First-principles data

amorphous InGaZnO4 of low density (5.24 g/cm³), O atom (bonded to 1 In, 1 Ga and 1 Zn; 1.92 Å from the defect) at interstitial H (charge -1; as a hydroxyl; nearest metals Ga at 2.4 Å, Zn at 2.5 Å, Zn at 2.5 Å, In at 2.6 Å and In at 3.1 Å)
functional: HSE06 on r2SCAN geometries
remark: such values missed their lab check; a learned potential made the glass; metals trap two of the electrons, and in HSE06 such forms are almost never as stable as charge +1; includes a lasting rearrangement of the glass
NQCC C_Q for ¹⁷O: 4.29 MHz

single Ag-for-Si substitution in the terminating Si plane of Mo₃Si(110)
functional: BEEF-vdW on rescaled rev-vdW-DF2 geometries
remark: the same calculation in rev-vdW-DF2 missed its lab check on pure metals
Ag-for-Si substitution energy vs. solid silver and silicon: 1.64 eV
energy of segregation from the corresponding site 3.2 Å deep to this site (negative if favorable): -1.14 eV

amorphous In-Ga-Zn oxide (In:Ga:Zn = 2:1:2), O atom (bonded to 4 In at 2.11 to 2.46 Å), defect-free, quenched sample 2
functional: r2SCAN meta-GGA
remark: such values missed their lab check; a learned potential made the glass
NQCC C_Q for ¹⁷O: -2.47 MHz
quadrupole asymmetry parameter η: 0.35

ZnSe [No. 216], substitutional Cu on the Zn site at the (111) intrinsic stacking fault, in the q = -1 charge state
functional: PBEsol on r2SCAN geometries
remark: not checked against measurements
dopant segregation energy at the site closest to the fault plane, taken from the side of the polar fault with the lower dopant energy, negative values meaning segregation is favored: 0.030 eV
minimum segregation energy over sites near the planar fault, for the side of the polar fault on which the defect has the lower energy, negative if bound to the fault: 0.012 eV

epitaxial Re strained to the in-plane lattice of Al(110)
functional: r2SCAN+rVV10
biaxial misfit strain relative to fcc (110) at equal atomic volume (tensile positive): 2.8 %

CH₃C-covered Al/Sc-terminated Al₃Sc(111), slab cell with a surface area of 1.16 nm²
functional: r2SCAN+rVV10//rev-vdW-DF2
remark: not checked against measurements
ΔEf per adsorbate at 0.9 nm^-2 vs. CH₄(g) and H₂(g), mean: 2.25 eV
ΔEf per adsorbate at 2.6 nm^-2 vs. CH₄(g) and H₂(g), mean: 2.17 eV
ΔEf per adsorbate at 3.4 nm^-2 vs. CH₄(g) and H₂(g), mean: 2.11 eV
ΔEf per adsorbate at 6.9 nm^-2 vs. CH₄(g) and H₂(g), mean: 2.15 eV

the gas-phase oxidative addition Ru(Me-amd)2(CO) + H2O → RuH(Me-amd)2(OH)(CO), Me-amd: N,N'-dimethylacetamidinate
functional: ωB97X-D3(BJ)
activation entropy at 298 K and 1 bar relative to the separated reactants on the singlet surface: -172.7 J/(mol K)
vibrational zero-point component of Δ‡H on the singlet PES referenced to the separated reactants: 3.2 kJ/mol

Si₀.₅Ge₀.₅(100)-(2×1) slab with one H adsorbed on each atom of the surface dimers, reaction Ge-H* + BCl3 → Ge-Cl* + BHCl2, in-plane cell area 1.22 nm²
functional: optB88-vdW//r2SCAN+rVV10
remark: r2SCAN+rVV10 missed its lab check on barriers; one random arrangement of the alloy
activation barrier relative to the adsorbed state: 0.37 eV
saddle-point energy relative to the isolated reactants: -0.01 eV

hydrogen-passivated Ge(100)-2×1 surface with one hydrogen atom on each dimer atom, etch step (*Ge)2(*GeH)GeH + H2O(g) → (*Ge)2(*GeH)Ge(OH) + H2(g) (H2O replacing H), A_cell = 1.28 nm²
functional: transition-state theory on HSE06-D3(BJ)//r2SCAN+rVV10 with a CCSD(T) cluster correction
remark: r2SCAN+rVV10 missed its lab check on barriers
log10 of the reaction rate per free site in s⁻¹ from the gas phase at 1 Torr and 25 °C: -29.4
log10 of the reaction rate per free site in s⁻¹ from the gas phase at 1 Torr and 250 °C: -15.6
log10 of the reaction rate per free site in s⁻¹ from the gas phase at 1 Torr and 600 °C: -8.0
log10 of the elementary-step rate constant in s⁻¹ from the adsorbed state at T = 25 °C: -23.7
log10 of the elementary-step rate constant in s⁻¹ from the adsorbed state at T = 250 °C: -8.7

monoclinic ZrO₂, hydrogen–nitrogen complex (Hᵢ–N_{O}), lowest formation energy configuration for each q
functional: HSE06 hybrid DFT
remark: not checked against measurements
algebraically smallest eigenvalue of Pij, the elastic dipole tensor, in the 0 charge state (positive if the crystal expands): -0.7 eV
middle principal value of the elastic dipole tensor Pij at q = 0 (positive = expands the crystal): 2.3 eV
largest eigenvalue of the defect force-dipole tensor at charge 0 (positive when the defect expands the lattice): 6.7 eV

polar orthorhombic (Pca21) ZrO2 with Al on 12.5% of the cation sites and F on 6.25% of the anion sites, stress-free, one quasi-random Zr28Al4O60F4 cell, single domain, axis 1 the long one and 3 along the polarization as counted from fluorite
functional: DFT (PBEsol)
remark: not checked against measurements; the polar phase is strongly distorted; a more distorted form of the stress-free polar phase is lower
e33: -2.68 C/m2
e31: -3.03 C/m2
e32: -2.30 C/m2
e15: -0.40 C/m2
e24: 0.53 C/m2

a shorted capacitor of tetragonal (P4mm) PbTiO3 (001) between Pt(001) electrodes, 17 cation planes thick, ending in PbO, fcc Pt strained to fit the film, abrupt single-domain model, with Sr in place of all the outermost cations at its top interface
functional: r2SCAN+rVV10
remark: not checked against measurements
areal energy difference ΔE/A (polarised up minus polarised down): 0.40 J/m^2

HfCp2Me2 adsorbed on W(110), with half a layer of O in threefold hollows (2×1), molecular adsorption, coverage 0.88 nm⁻²
functional: vdW-DF2
remark: at best metastable, as a reacted form is lower in r2SCAN+rVV10
shortest adsorbate–surface C–W distance: 2.44 Å

Ir(111) (clean surface), ordered monolayer of the thiol C4H10S (R-SH → RS* + ½ H2, R = butyl), areal density 5.24 nm⁻², 1-molecule supercell
functional: BEEF-vdW on rev-vdW-DF2 geometries
remark: not checked against measurements; a thicker slab probably binds a little more strongly
energy change per molecule on reaction of the gas with the uncoated surface (negative if energy is released): -1.48 eV

a-SiO₂ with a surface OH coverage of 4.1 per nm², reaction O-H* + Ru(tmm)(CO)3 → O-Ru(CO)3(tmm·H)* (Ru(tmm)(CO)3 = tricarbonyl(trimethylenemethane)ruthenium) at a full inhibitor layer of (dimethylamino)trimethylsilane (bound by SiMe3(NMe2) + H* → SiC3H9* + C2H7N; 2.8 per nm²), less one molecule per cell,, in-plane cell area 1.45 nm²
functional: HSE06-D3(BJ)//r2SCAN+rVV10
remark: not checked against measurements; one patch of a glass that a learned potential made; the slab has a lower form
saddle-point energy relative to the isolated reactants: 1.17 eV
activation barrier relative to the adsorbed state: 1.81 eV
ETS(inhibited) − ETS(uninhibited), each at its best site: 1.05 eV
reaction energy to the adsorbed products, relative to the separated reactants: -0.05 eV

a-In–Ga–Zn–O with cation ratio In:Ga:Zn = 5:1:6, In atom (neighbours O at 2.12, 2.13, 2.15, 2.16 and 2.20 Å; nearest metal Zn at 3.05 Å; 2.19 Å from the defect) at an O vacancy (charge +2; the missing O was bonded to 1 In, 1 Ga and 2 Zn; nearest metals In at 2.2 Å, Zn at 2.6 Å, Zn at 2.8 Å, Ga at 2.9 Å and Zn at 3.0 Å)
functional: r2SCAN ΔSCF
remark: not checked against measurements; a learned potential made the glass; the structure isn't a minimum in HSE06; without the cell's charged background, about 0.2 eV higher per unit of positive charge
EB(In 3d) − ⟨EB(In 3d, defect-free film)⟩: 0.52 eV

the gas-phase reaction P(NCO)3 → P(NCO)2 + NCO
functional: a collision-limit estimate on PBE0-D3(BJ)
remark: not checked against measurements
log10 of the upper limit to the high-pressure-limit rate constant (s⁻¹) at 200 °C: -19.4
log10 of the upper limit to the high-pressure-limit rate constant (s⁻¹) at 300 °C: -12.7
log10 of the upper limit to the high-pressure-limit rate constant (s⁻¹) at 400 °C: -8.0

gas-phase reaction Sn(OtBu)4 + H2S → Sn(OtBu)3(SH) + tBuOH
functional: transition-state theory on r2SCAN-D4//PBE0-D3(BJ)
remark: not checked against measurements; the barrier from the reactants' complex may be much higher
log10(k′/s⁻¹), with k′ the pseudo-first-order rate constant at 100 Pa co-reactant and 200 °C: 0.3
log10(k′/s⁻¹), with k′ the pseudo-first-order rate constant at 100 Pa co-reactant and 300 °C: 0.7
log10(k′/s⁻¹), with k′ the pseudo-first-order rate constant at 100 Pa co-reactant and 400 °C: 0.9

hydrogen-passivated Si(100)-2×1 surface with one hydrogen atom on each dimer atom, etch step (*Si)2(*SiH)Si(NH2) + H2O(g) → (*Si)2Si(NH2)(OH) + *SiH2 (H2O breaking the Si-Si dimer bond), A_cell = 1.18 nm²
functional: r2SCAN+rVV10
remark: its k-points omit Γ, so the gap may be too wide
pre-reaction highest occupied energy level of the slab with respect to vacuum: -4.96 eV
LUMO level of the slab before the etch step (E_vac = 0): -3.28 eV

the reaction Ru(OH)* → RuO* + H* on Ru(0001)
functional: harmonic transition-state theory on rev-vdW-DF2
remark: this method missed its lab check on barriers
log10 of the forward rate constant in s⁻¹ at 200 °C: 0.1
log10 of the forward rate constant in s⁻¹ at 300 °C: 2.1
log10 of the forward rate constant in s⁻¹ at 400 °C: 3.6
log10 of the reverse reaction rate per site in s⁻¹ at unit coverages and 300 °C: 3.0

the gas-phase dissociative electron attachment e⁻ + MgH(OH) → MgH + OH⁻
functional: PBE0-D3(BJ)//ωB97X-D3(BJ)
remark: not checked against measurements
reaction threshold energy from thermochemistry at 0 K: 2.90 eV

surface reaction C₂H₄_ads → CH₂CH_ads + H_ads on single-crystal Co(0001)
functional: rev-vdW-DF2
remark: this method missed its lab check
energy barrier for the surface reaction from the adsorbed initial state: 0.52 eV
energy of the activated complex relative to the reactant in the gas phase: -0.63 eV

amorphous HfO2 with 6.7 OH per nm², H2 adsorbed on a full inhibitor layer of (dimethylamino)trimethylsilane (bound by SiMe3(NMe2) + H* → SiC3H9* + C2H7N; 2.5 per nm²), 1.19 nm² cell
functional: transition-state theory on r2SCAN+rVV10
remark: this method missed its lab check on layers' densities and losses; one patch of a glass that a learned potential made
Ea(molecular desorption, 250 °C) in the Arrhenius rate law: 0.03 eV
log10 of the desorption prefactor of the molecularly adsorbed species in s⁻¹ at 250 °C: 13.3
log10[k_des,mol (s⁻¹)] at 150 °C: 12.9
log10[k_des,mol (s⁻¹)] at 250 °C: 13.0
log10[k_des,mol (s⁻¹)] at 350 °C: 13.0
log10[k_des,mol (s⁻¹)] at 450 °C: 13.1

F-covered Mo(110) at a coverage of 4.8 F atoms/nm², starting from the clean surface, 0.84 nm² slab cell
functional: r2SCAN+rVV10
remark: this method missed its lab check on level shifts
work function Φ: 4.72 eV
work function shift with respect to the unmodified surface: 0.06 eV

the transition state of the gas-phase abstraction NbF5 + CH3 → NbF4 + CH3F, doublet path
functional: ωB97X-D3(BJ)
modulus of the imaginary frequency ω‡: 1073 cm⁻¹
r(Nb–C) for the extra bond linking the two reactants: 3.48 Å
MBO(Nb–C) for the additional bond between reactants 1 and 2: 0.31
overall charge on the first reactant's atoms by Hirshfeld (stockholder) partitioning: -0.21 e
net spin population on the first reactant fragment: 0.53

gaseous IrCp(CO)(NH3)
functional: ωB97M-V//PBE0-D3(BJ)
ground-state spin multiplicity: 1

bare (111) face of copper, reaction Hf(NMe2)4 → C8H23HfN4* + H* (by C-H scission; Hf(NMe2)4 = tetrakis(dimethylamido)hafnium) at a full inhibitor layer of diethyl sulfide (bound by Et2S → C4H9S* + ½ H2; 2.7 per nm²), less one molecule per cell,, in-plane cell area 1.48 nm²
functional: r2SCAN+rVV10
reacting C-H distance at the transition state: 2.21 Å
reacting H-Cu distance at the transition state: 1.65 Å
reacting C-Cu distance at the transition state: 3.18 Å

CH2OH adsorbed on Al-terminated Al3Ti(110)
functional: r2SCAN+rVV10//rev-vdW-DF2
remark: the same calculation in rev-vdW-DF2 missed its lab check
formation energy referenced to gas-phase CH₄, H₂O and H₂: 1.05 eV

gas-phase dissociative ionization e⁻ + WO(OMe)2 → W(OMe)2 + O⁺ + 2 e⁻
functional: CCSD(T)//ωB97X-D3(BJ)
remark: not checked against measurements; a ground state's spin is unsure
reaction threshold energy from thermochemistry at 0 K: 20.97 eV

O vacancy near the amorphous Al₂O₃/β-Ga₂O₃(-201) interface, 1.0 Å into the amorphous Al2O3 from interface 2, at a site bonded to 3 Al, Fermi level at the VBM of β-Ga2O3, against O2 molecules
functional: HISS
remark: one site in one model; not checked against measurements
formation energy (q = +1): 2.21 eV
formation energy (q = 0): 6.99 eV

Rh(111)/Ir(111) interface between fcc Rh and fcc Ir, the lowest in energy of 3 small samples, listed from the bottom up, strained by up to 0.6%, close-packed rows parallel, with about 50% of the atoms exchanged at random between the two interfacial planes
functional: LAK + Landauer transport
remark: the same calculation in r2SCAN missed its lab check on sharp joins of pure metals; the mixing is imposed, and needn't be stable
RA product: 0.0905 fΩ m²
average electron reflection coefficient, incident from the bottom Rh: 22.6 %
mean electron reflection probability for incidence from the upper Ir: 8.58 %
Landauer–Büttiker conductance per unit area: 1.719 ×10¹⁵ S/m²

polar o-HfO₂ with 12.5% of the cations replaced by Bi and 3.12% of the O sites left vacant as compensation, σ = 0, Hf₂₈Bi₄O₆₂ SQS (one configuration), homogeneous P reversal through P4_2/nmc
functional: r2SCAN+rVV10
mean displacement of the anion sublattice relative to the cation sublattice: 0.477 Å
average dynamical charge per anion along the switching path: -1.89 e